Calculated properties

a single Pd adatom on bare monoclinic HfO2(-111) by HSE06//r2SCAN+rVV10 (remark: the same calculation in r2SCAN+rVV10 missed its lab check on barriers) → hopping diffusion barrier in the easiest direction 0.401 eV
cubic yttrium(III) oxide in Ia-3, #206, calcium replacing yttrium adjacent to nitrogen replacing oxygen (Ca_Y–N_O), charge +1, spin 1/2, on the Y site with 6 O at a mean 2.28 Å, about C1 symmetry by PBEsol on HSE06 geometries → net spin on all the Ca atoms 0.02 electrons, net spin on all the N atoms 0.65 electrons, net spin on all the O atoms 0.30 electrons, net spin on all the Y atoms 0.03 electrons
InGaZnO4 (amorphous, low density, 4.75 g/cm³), Zn atom (bonded to 4 O; 3.16 Å from the defect) at an O vacancy with one H 4.1 Å away (charge +1; as H on metal; the missing O was bonded to 2 Ga and 1 Zn; the metals nearest to the vacant site are Zn at 2.0 Å, Ga at 2.5 Å, Ga at 3.3 Å, In at 3.6 Å and In at 3.7 Å) by r2SCAN (remark: such values missed their lab check; a learned potential made the glass; includes a lasting rearrangement of the glass; the sign means little, as η is near 1) → quadrupole coupling C_Q of ⁶⁷Zn -15.5 MHz, field-gradient asymmetry η 0.93
a-InZnO (In:Zn = 1:2), O atom (neighbours Zn at 1.98 Å (which has 4 O), Zn at 2.01 Å (3 O), In at 2.14 Å (6 O), In at 2.15 Å (6 O); 2.64 Å from the defect) at an O vacancy holding one H (charge -1; as H on metal; the missing O was bonded to 4 Zn; nearest metals Zn at 1.7 Å, Zn at 1.7 Å, Zn at 1.9 Å, Zn at 2.3 Å and Zn at 3.2 Å) by LAK ΔSCF on r2SCAN geometries (remark: not checked against measurements; a learned potential made the glass; it may ionize in a larger cell; metals trap two of the electrons, and in HSE06 such forms are almost never as stable as charge +1; without the cell's charged background, about 0.2 eV higher per unit of positive charge) → core-level O 1s binding-energy shift (relative to its element's mean in the defect-free film) -0.10 eV
monoclinic zirconium oxide in P21/c, #14, aluminum replacing zirconium adjacent to carbon replacing oxygen (Al_Zr–C_O), in its lowest form at each charge by DD-r2SCAN (remark: the supercell may bias an open shell's anisotropy; not checked against measurements) → slope of the formation energy with tensile biaxial strain in the (001) plane (charge +2, Fermi level at the valence band top) -69 meV/%, slope of the formation energy with tensile strain under uniaxial stress along [100] (charge +2, Fermi level at the valence band top) -30 meV/%
gas-phase dissociation W(CO)5(thf) → W(CO)4(thf) + CO, thf: tetrahydrofuran by ωB97M-V//ωB97X-D3(BJ) (remark: not checked against measurements) → bond dissociation energy at 0 K 1.54 eV
amorphous In-Zn oxide (In:Zn = 1:5), O atom (bonded to 2 In and 2 Zn at 2.03 to 2.17 Å), defect-free, quenched sample 4 by LAK on r2SCAN geometries (remark: such values missed their lab check; a learned potential made the glass) → quadrupole coupling C_Q of ¹⁷O 2.52 MHz
individual W atom on the (100) surface of Pd by PBEsol (remark: the same calculation in r2SCAN+rVV10 missed its lab check on barriers; the adatom is metastable, as it's lower once it enters or rearranges the surface) → hopping diffusion barrier in the easiest direction 2.452 eV, barrier for exchange with a surface atom 0.065 eV
wurtzite aluminium nitride, silicon replacing aluminum adjacent to a nitrogen monovacancy (Si_Al–V_N), net spin 0 μB at charge -2 and 1 μB at charge -3 by DD-r2SCAN (remark: one charge is never the lowest (negative U); such values missed their lab check) → vertical photoionization energy (electron release from charge -3) 2.24 eV, vertical emission energy if radiative (hole capture at charge -3) 4.40 eV
α-quartz SiO2 in P3221, F on O's site next to a vacancy of O, net spin 0 μB at charge +3 and 1 μB at charge +2, in a metastable form at charge +2 by HSE06 (remark: one charge is never the lowest (negative U); the pair isn't bound at some charges; an unsure charge correction; such energies were too low in their lab check) → vertical photoionization energy (electron release from charge +2) 6.87 eV, vertical emission energy if radiative (hole capture at charge +2) 0.95 eV
wurtzite gallium mononitride in P63mc, #186, aluminum replacing gallium adjacent to a nitrogen interstitial (Al_Ga–N_i), charge +3, atom: Al with 5 N at 1.86 to 2.19 Å and 3 Ga at 2.68 Å, part of the defect by HSE06 ΔSCF on r2SCAN geometries (remark: such values missed their lab check, which had only other elements) → core-level Al 2p binding-energy shift (relative to Al on Ga's site at charge 0) 1.73 eV
a-GaZnO (Ga:Zn = 2:1), O atom (bonded to 1 Ga and 3 Zn; to 2 Ga and 3 Zn without the defect; 2.33 Å from the defect) at an O vacancy holding one H (charge +1; as H on metal; the missing O was bonded to 2 Ga and 2 Zn; nearest metals Zn at 1.9 Å, Ga at 1.9 Å, Zn at 2.4 Å, Ga at 2.4 Å and Zn at 3.4 Å) by r2SCAN (remark: such values missed their lab check; a learned potential made the glass) → quadrupole coupling C_Q of ¹⁷O -3.23 MHz, field-gradient asymmetry η 0.56
VN (vanadium(III) nitride) in P-6m2, #187, bismuth diffusing by the vacancy mechanism, on V's site, paired with a vacancy of V by r2SCAN (remark: a structure wasn't relaxed in its final electronic state) → Bader charge of Bi (at the transition state) 1.43 e, magnetic moment of Bi (at the transition state) 0.04 μB, relaxation volume (at the transition state) 13.9 Å³, shortest Bi-N distance (at the transition state) 2.23 Å, shortest Bi-V distance (at the transition state) 2.70 Å
InP (indium monophosphide) in F-43m, #216, ordered substitutional alloy with B occupying 1/8 of the In sites, neutral In7BP8 cell of symmetry F-43m, in tension along [111], other stresses relaxed by PBEsol (remark: not checked against measurements; the structure may change to another form before the highest stress; earlier instabilities weren't tested; the guest probably rearranges at a first, lower peak) → ideal tensile strength (a later, higher peak of the true stress) 10.7 GPa
polar orthorhombic (Pca21) HfO2 with Y on 6.25% of the cation sites and compensating vacancies on 1.56% of the O sites, clamped to the polar phase's (001) plane at +2% biaxial strain, in its own lowest orientation, one quasi-random Hf30Y2O63 cell by PBEsol (remark: not checked against measurements) → shortest edge of the pseudocubic cell 4.975 Å, middle edge of the pseudocubic cell 5.134 Å, longest edge of the pseudocubic cell 5.346 Å
hexagonal lanthanum(III) oxide in P-3m1, #164, vanadium replacing lanthanum, net spin 2 μB at charge 0 and 3 μB at charge -1 by HSE06 (remark: one vibration describes it poorly; from an extrapolated curve; such barriers missed their lab check, and real ones can be far lower) → classical capture barrier from the configuration-coordinate curves (electron capture at charge 0) 0.09 eV, Marcus capture barrier (electron capture at charge 0) 0.10 eV
distorted cubic TaN(100) without adsorbates, surface Ta atom (bonded to 4 N, and to Se of the adsorbate; 0.6 Å below the adsorbate-free surface's top heavy atom) beside reacted H2Se (split into HSe (on Ta) and H (on N)), coverage 0.65 per nm² by PBEsol ΔSCF on r2SCAN+rVV10 geometries (remark: its lab check passed, but had no case like this; the thin slab distorts; the surface is metastable, as it has a lower form; the slab is probably too thin, so it may be 0.4 eV off; its calibration, in a metal, may not carry over; other products may be lower) → core-level Ta 4f7/2 binding energy (from the Fermi level, calibrated to one measured line) 23.27 eV
C vacancy near the interface of Al2O3 on the (0001) face of 4H-SiC, 1.4 Å into the 4H-SiC from interface 1, the Si face, (0001), of 4H-SiC against Al2O3, at a site bonded to 4 Si by HSE06 (remark: one site in one model; a metastable level; the defect moves or rebonds away from this site; not converged with the cell's size; this method missed its lab check; includes rebonding) → vertical level above valence band of 4H-SiC (charge +4 to +3) 2.25 eV, relaxation energy after the vertical transition (charge +4 to +3) 1.92 eV, mass-weighted displacement ΔQ between the charge states (+4/+3) 4.4 amu^½ Å
amorphous Ga-Zn oxide (Ga:Zn = 5:1), O atom (bonded to 3 Ga; 3.66 Å from the defect) at an O vacancy (charge +2; the missing O was bonded to 2 Ga and 1 Zn; nearest metals Ga at 1.6 Å, Ga at 2.4 Å, Zn at 2.8 Å, Ga at 3.4 Å and Ga at 3.6 Å) by r2SCAN (remark: not checked against measurements; a learned potential made the glass; without the cell's charged background, about 0.2 eV higher per unit of positive charge; with the core hole its sign may differ) → initial-state O 1s binding-energy shift (relative to its element's mean in the defect-free film) -0.36 eV, initial-state O 1s binding-energy shift (relative to the same atom without the defect) -0.06 eV
amorphous In-Ga oxide (In:Ga = 1:5), H atom (neighbours Ga at 1.58 Å (which has 3 O), Ga at 1.75 Å (3 O); nearest O at 2.37 and 2.58 Å) at an O vacancy holding one H (charge +1; as H on metal; the missing O was bonded to 3 Ga; nearest metals Ga at 1.5 Å, Ga at 1.9 Å, Ga at 3.4 Å, Ga at 3.6 Å and Ga at 3.6 Å) by HSE06 on r2SCAN geometries (remark: such values missed their lab check, which had only other elements; a learned potential made the glass; includes a lasting rearrangement of the glass) → quadrupole coupling C_Q of ²H 0.099 MHz, field-gradient asymmetry η 0.19
Ru/o-ZrO2/Ru stack in short circuit ((111)-oriented Pca2_1 film, (0001)-oriented metal), 6 cation planes thick, hcp Ru strained to fit the film, abrupt single-domain model, polarization counted from cubic fluorite, with 1/2 H added for each outermost cation at its top interface, at the bottom electrode by PBEsol on r2SCAN+rVV10 geometries (remark: the same calculation in r2SCAN+rVV10 missed its lab check; includes any change in the interface's bonding) → change in the electron barrier on polarization switching (pointing away from the electrode minus toward it) -0.20 eV
(2×1)-reconstructed Si(100) surface with one H per dimer atom, to which 2.5 HF per nm² are then added, recoil ejection of F from the surface, kick along the outward normal to the F atom, which has 1 F-Si bond to the surface and is outermost, 1.18 nm² cell at 0 K by r2SCAN (remark: Bader's method divides the host's own bonds unreliably) → mean Bader charge of the Si bonded to it (before the kick) 2.13 e
alpha-tin(II) oxide, silicon interstitial (Si_i) by HSE06 + a hydrogenic model with r2SCAN's band mass (remark: an unsure finite-size correction; a lower state may be missing; this method missed its lab check) → transition level above valence band (+2/+1) 0.29 eV, transition level below conduction band (+2/+1) 0.04 eV, transition level above valence band (+1/0) 0.32 eV, transition level below conduction band (+1/0) 0.01 eV
amorphous In-Ga-Zn oxide (In:Ga:Zn = 1:3:6), O atom (bonded to 2 Ga and 1 Zn; 3.15 Å from the defect) at an O vacancy holding one H (charge -1; as H on metal; the missing O was bonded to 4 Zn; nearest metals Zn at 1.6 Å, Zn at 1.8 Å, Zn at 1.8 Å, Zn at 2.3 Å and Zn at 3.1 Å) by r2SCAN (remark: such values missed their lab check; a learned potential made the glass; metals trap two of the electrons, and in HSE06 such forms are almost never as stable as charge +1) → quadrupole coupling C_Q of ¹⁷O 5.94 MHz, field-gradient asymmetry η 0.03